Calculated properties

* H_i in a-In-Ga-O (In:Ga = 2:1), 180-atom supercell, sample 3: HSE06 + transition-state theory with r2SCAN prefactors (remark: a learned potential made the glass; the activation energy is too high, to judge by measurements) activation energy of the defect diffusion coefficient, charge +1, 100–400 °C 1.27 eV, log10 of the frequency factor D0 for diffusion in cm²/s, charge +1, 100–400 °C -1.4
* HfSiO4 (I41/amd), Y on Hf's site next to interstitial H, charge 0, atom: Si with 4 O at 1.60 to 1.69 Å, 2.2 Å from the defect: PBEsol ΔSCF on r2SCAN geometries (remark: such values missed their lab check; the frozen core may make Si's shifts 10 to 20% too large) Si 2p core-level shift (CLS) referenced to the ideal bulk crystal 0.53 eV
* gaseous Mn(NH2)(CO)3, name: amidotricarbonylmanganese: binary-encounter-Bethe (BEB) theory on G0W0 levels//ωB97X-D3(BJ) (remark: not checked against measurements) peak electron-impact total ionization cross section (TICS) 16.0 Å², electron energy at which the ionization cross section peaks 93 eV
* Al substituting for Mo at the (211) twin boundary in C11b MoSi2, one solute atom per 0.85 nm²: GGA-PBEsol (remark: not checked against measurements) segregation energy at the most stable site, relative to a substitutional site in bulk MoSi₂ (negative = favorable segregation) -1.30 eV
* MeOH adsorbed on bare rutile GeO2(110), coverage 0.93 per nm², intact: r2SCAN+rVV10 (remark: depends on the slab's thickness) E_ads (negative for stable adsorption) -1.75 eV
* interstitial O near the HfO₂/GaN(0001) interface, 5.4 Å into the GaN from interface 2, the N face, (000-1), of GaN against HfO2, bonded to 4 Ga at charge +2, bonded to 2 Ga + 1 N at charge 0: HSE (remark: one site in one model; the defect moves or rebonds away from this site) total spin magnetic moment (q = +2) 2 μB, shortest bond length of the O atom, to Ga, charge state +2 1.951 angstrom, q_IAO(O), charge state +2 -0.70 e, largest Hirshfeld-projected spin on any one atom, an N atom, charge state +2 0.73 μB
* amorphous InGaZnO4 (cooled at 3 K/ps), O atom (bonded to 3 In and 1 Ga; 3.30 Å from the defect) at an O vacancy holding one H (charge +1; as H on metal; the missing O was bonded to 1 In, 1 Ga and 1 Zn; nearest metals Zn at 1.8 Å, In at 2.0 Å, Ga at 2.5 Å, Ga at 3.3 Å and In at 3.7 Å): HSE06 on r2SCAN geometries (remark: such values missed their lab check; a learned potential made the glass) ¹⁷O quadrupole coupling C_Q (eQV_zz/h) 3.42 MHz
* isolated Mo adatom on Pt(111) covered with 0.25 ML of N: GGA-PBEsol (remark: the same calculation in r2SCAN+rVV10 missed its lab check on metal adatoms; the adatom is metastable, as it's lower once it enters or rearranges the surface; the added element's arrangement is assumed) E_ads (vs. isolated atom, negative = bound) -5.859 eV
* hydroxylated hexagonal La2O3(0001), with 10.0 OH per nm², etch step *La + *OH + HF(g) → *La-F + H2O(g) (HF turning OH into H2O), lateral cell size: 1.20 nm²: HSE06-D3(BJ)//r2SCAN+rVV10 (remark: not checked against measurements; a better way to the gas may need less; the surface has many forms, and lower ones may exist; the surface is metastable, as it has a lower form) desorption energy E_des of the volatile product 0.62 eV
* free-standing (001) slab of tetragonal (P42/nmc) ZrO₂ with 2 cation layers, 2 adsorbed H₂O per face per 26 Å² surface unit cell, indices based on a 3.6 × 3.6 × 5.2 Å unit cell: HSE06 on r2SCAN+rVV10 geometries (remark: not checked against measurements; it may have no barrier to the lower form; only metastable) excess energy over the bulk monoclinic (P21/c) polymorph and free H₂O molecules at 0 K 188.6 meV per cation
* α-cristobalite SiO2(101) with 4.9 single silanols per nm², reaction Zn-O-H* + TiCl4 → Zn-O-TiCl3* + HCl (next cycle's ligand exchange; following O-H* + ZnMe2 → O-ZnMe* + CH4 and then O-ZnMe* + H2O → O-Zn(OH)* + CH4; the grafted Zn is bonded to one O and one OH of the surface), 1.63 nm² cell: r2SCAN+rVV10 (remark: other bonds change too; charges from the smooth valence density) net charge on the reacting O atom from Bader analysis of the transition state -1.24 e, net charge on the reacting H atom from Bader analysis of the transition state 0.65 e, net charge on the reacting Ti atom from Bader analysis of the transition state 2.11 e, net charge on the reacting Cl atom from Bader analysis of the transition state -0.73 e
* third intermediate along the aqueous OH⁻ etching pathway of SiCN, modeled as Si-N bond cleavage in the SiF₃-NHCH₃ cluster, 3 further explicit waters, etchant at 1 mol/L, associative path; at this point: adduct: B3LYP-D4/C-PCM Si–N distance to the leaving group 2.014 angstrom, new Si–O bond length 1.594 angstrom, angle between the newly formed bond and the leaving-group bond 91 degrees
* aqueous-phase complexation reaction Zr(OH)₄(H₂O)₂ + C₄H₇NO₄ ⇌ Zr(C₄H₅NO₄)(OH)₂(H₂O)₂ + 2 H₂O, ligand, in any protonation state: L-aspartate: r2SCAN-D4/SMD//B3LYP-D4 with 12 explicit outer waters (remark: not checked against measurements, and ωB97M-V/SMD's mean absolute error on binding constants is 2.5 log units) decimal logarithm of the equilibrium constant K at 25 °C 5.7
* amorphous In-Ga-Zn oxide (In:Ga:Zn = 2:1:3), O atom (bonded to 3 In and 1 Ga; 2.98 Å from the defect) at interstitial H (charge -1; as H on metal; nearest metals Zn at 1.6 Å, In at 1.9 Å, In at 3.1 Å, In at 3.3 Å and Zn at 3.5 Å): LAK on r2SCAN geometries (remark: such values missed their lab check; a learned potential made the glass; usually not the lowest form at this charge) ¹⁷O quadrupole coupling C_Q (eQV_zz/h) 3.21 MHz
* BN (F-43m), C on B's site next to S on N's site, charge +1, spin 1/2, about C3v symmetry, nucleus: N with 1 C at 1.46 Å and 3 B at 1.56 to 1.61 Å, 1.46 Å from the atom with the most spin, mean of 3 alike: HSE isotropic part of the nitrogen-14 hyperfine tensor 5.49 MHz, ¹⁴N dipolar HFCC A_dip (A∥ = A_iso + 2A_dip) 0.65 MHz, ¹⁴N NQCC 2.61 MHz, quadrupolar asymmetry parameter ηQ 0.03, spin density integrated over the atom's Voronoi cell 0.004 electrons, PAW-sphere s spin population of the atom 0.001 electrons
* isolated slab with 5 metal-atom layers built from bulk P21/c Hf₀.₅Zr₀.₅O₂ in the (1̄11) orientation, alternately stacked Hf and Zr planes, 2 F replacing one O at a coverage of 4 substitution(s) per 44 Å² cell on each face: r2SCAN+rVV10 (remark: not checked against measurements) σ_surf along the 6.73 Å cell vector (tension-positive convention) -0.38 N/m, surface stress component perpendicular to the 6.73 Å axis (positive in tension) -1.34 N/m, magnitude of the shear component of the surface stress along the 6.73 Å axis 0.60 N/m
* gaseous Mo(CO)4(PH3), name: tetracarbonyl(phosphine)molybdenum: G0W0@ωB97X-D3(BJ)//ωB97X-D3(BJ) (remark: not checked against measurements) binding energy of the occupied level numbered 7 from the HOMO, degenerate sets counted once 14.5 eV, binding energy of the occupied level numbered 8 from the HOMO, degenerate sets counted once 14.6 eV, binding energy of the occupied level numbered 9 from the HOMO, degenerate sets counted once 14.6 eV, binding energy of the occupied level numbered 10 from the HOMO, degenerate sets counted once 15.1 eV, binding energy of the occupied level numbered 11 from the HOMO, degenerate sets counted once 15.6 eV, binding energy of the occupied level numbered 12 from the HOMO, degenerate sets counted once 17.8 eV
* Nb₃Al (triniobium aluminide) (Pm3̄n, no. 223), freestanding 0.42-nm-diameter nanowire oriented along the [100] direction, AlNb₃ per period, 4 atoms in total: PBEsol + non-self-consistent spin-orbit coupling on rescaled r2SCAN geometries smeared DOS at EF (Fermi level inside the gap) 0.0021 states/(eV atom)
* individual Na atom on the (100) surface of Au: RPBE (remark: the same calculation in r2SCAN+rVV10 missed its lab check on barriers) Ed (hopping, easiest direction) 0.190 eV, surface exchange barrier 0.438 eV
* pristine NiSi(010) in the Pnma setting with b as the smallest lattice parameter, surface Si atom (bonded to 4 Ni and Si, and to N of the adsorbate; 0.1 Å above the adsorbate-free surface's top heavy atom) beside intact adsorbed SiH2(NEt2)2, surface coverage 0.44 nm⁻²: r2SCAN+rVV10 (remark: the thin slab distorts; the surface is metastable, as it has a lower form) min. Si-Ni bond distance 2.31 angstrom, Si-Ni bond length (max) 2.63 angstrom, length of the Si–Si bond 2.47 angstrom, surface–adsorbate Si–N bond length 1.95 angstrom
* diamond-cubic germanium (Fd3̄m, no. 227), interstitial hydrogen adjacent to carbon at a substitutional site, at the measured lattice, charge 0, spin 1/2, about C3v symmetry, nucleus: Ge with 1 H at 2.17 Å and 3 Ge at 2.41 to 2.42 Å, with the most spin: HSE (remark: the isotropic part lacks core polarization) a_iso(⁷³Ge) -68.6 MHz, ⁷³Ge axial hyperfine parameter b (defined by A∥ = a + 2b) -27.5 MHz
* beta-Si3N4 (P63/m), B on Si's site, neutral, 1 unpaired electron, 1e20 defects/cm³: r2SCAN + T-matrix and Boltzmann transport (remark: this method missed its lab check; leaves out scattering by the defect's spin or reorientation; this method makes the pure crystal's conductivity far too high) lattice thermal conductivity perpendicular to the c axis at 300 K 110 W/mK, κL ∥ c at 300 K 232 W/mK
* aqueous-phase reaction of F⁻ with Si(SiH₃)F₂-SiH₃ (Si cluster model) that breaks the Si-Si bond, no further explicit solvent waters, etchant at 1 M, associative pathway: ωB97M-V/SMD//B3LYP-D4 (remark: this method missed its lab check; with so few waters the separated reactants lie too high, so the etchant seems too reactive) relative electronic energy of the pre-reactive complex (separated reactants set to zero) -3.5 kJ mol⁻¹, electronic energy ΔE of the addition intermediate referenced to the free reactants -123.4 kJ mol⁻¹, electronic energy of the product complex relative to the isolated reactants -52.9 kJ mol⁻¹
* the reaction Co(CH2CHCH2)(CO)3* → Co(CO)3* + CH2CHCH2* on Si-terminated CoSi2(111) precovered with 6.1 Co per nm², 1.49 nm² cell: harmonic transition-state theory on optB88-vdW//rev-vdW-DF2 (remark: the same calculation in rev-vdW-DF2 missed its lab check on clean surfaces' barriers; the barrier may be far too high, as the path may not begin at the reactant's lowest pose; a lower path, on which other bonds change too, may exist; only an estimate, as no saddle converged; may be too fast, as any rise to the separated fragments isn't counted) log₁₀ of the surface reaction probability per collision from the gas phase at 300 °C 0.0
* diamond cubic elemental silicon (Fd3̄m, no. 227), interstitial nitrogen adjacent to bismuth at a substitutional site, charge +1, spin 1/2, about Cs symmetry, nucleus: Si with 4 Si at 2.34 to 2.36 Å, 5.73 Å from the atom with the most spin, mean of 2 alike: DD-PBE0 on HSE06 geometries (remark: sensitive to the k-mesh; the isotropic part lacks core polarization) isotropic part of the ²⁹Si hyperfine tensor -8.03 MHz, ²⁹Si anisotropic HFCC A_aniso (A∥ = A_iso + 2A_aniso) -1.05 MHz
* first transition state in the aqueous cleavage of the Si-C bond of Si(OH)3-CH3 (a cluster model of a low-k organosilicate) by F⁻, 2 further explicit waters, etchant at 1 mol/L, associative path; at this point: Si-F forms: ωB97M-V/SMD//B3LYP-D4 WBI of the Si–C bond to the leaving group 0.78, intrinsic atomic orbital (IAO) charge on the Si center 1.82 e, IAO charge q(C) of the leaving atom -0.93 e, forming-bond Si–F Wiberg index 0.21
* oxygen vacancy near the Al₂SiO₅/GaN(0001) interface, 3.0 Å into the amorphous Al2SiO5 from interface 1, the Ga face, (0001), of GaN against Al2SiO5, total charge +1, reaction: H in the O vacancy → the vacancy + H on a nearby anion: HISS (remark: one path at one site in one model; the products have a lower arrangement; not checked against measurements) reverse activation energy 1.00 eV, ΔE_rxn 1.23 eV
* intermediate formed when MoO₂Br₂ undergoes gas-phase ligand exchange with TiCl₄ to yield MoO₂BrCl and TiBrCl₃, spin multiplicity 1, containing both the breaking and the forming bonds: ωB97M-V//ωB97X-D3(BJ) (remark: not checked against measurements) relative enthalpy at 298 K (vs. separated reactants) 28.4 kJ mol⁻¹
* one excess Y atom in amorphous Si-rich silicon nitride (SiN) hydrogenated to 13 at.% H, q = +3, midgap Fermi level, mean over the most stable site in each supercell: DD-PBE0 on r2SCAN geometries (remark: not checked against measurements; the glass is a bond-switching model) incorporation energy relative to an isolated Y atom -2.89 eV
* zinc blende aluminium arsenide (F4̄3m, no. 216), titanium atom occupying an aluminum lattice site, spin magnetic moments of 1 and 2 μB in charge states 0 and -1, respectively: HISS (remark: such barriers missed their lab check, and real ones can be far lower) classical electron capture barrier at charge 0 from the configuration coordinate diagram 0.41 eV, Marcus barrier height for electron trapping at the defect with charge 0 0.36 eV
* Ga-Zn-O in the amorphous phase (Ga:Zn at. ratio 5:1), nearest metal to an H on metal at an O vacancy holding two H (charge 0): LAK on r2SCAN geometries (remark: such values missed their lab check; a learned potential made the glass; some sites include a lasting rearrangement of the glass) mean abs(C_Q) of ⁷¹Ga for 16 sites with Ga as that atom 19.7 MHz, smallest magnitude of the ⁷¹Ga quadrupole coupling constant C_Q over 16 sites where the metal is Ga 9.9 MHz, magnitude of the strongest ⁷¹Ga NMR quadrupolar coupling C_Q among 16 such Ga sites 28.7 MHz, 1σ variability of the ⁷¹Ga QCC magnitude (C_Q) among 16 Ga sites 6.0 MHz, mean magnitude of the ⁷¹Ga quadrupole coupling constant C_Q over the 6 sites bonded to 3 O and 1 H 20.6 MHz, mean magnitude of the ⁷¹Ga quadrupole coupling constant C_Q over the 3 sites bonded to 3 O and 2 H 19.1 MHz
* Mo(110)/double-layer graphene coincidence interface containing Ti, a single solute atom per 1.12 nm², 16:22 in-plane cell ratio, misoriented by 6.2°, graphene strained -0.1%/-2.6%: RPBE+D4 (remark: not checked against measurements; an idealized interface, with no sites tried inside the graphene; its dispersion energy is unsure; its electronic state is unsure) solute segregation energy to the lowest-energy site from a substitutional site in bulk Mo (negative if bound) -0.19 eV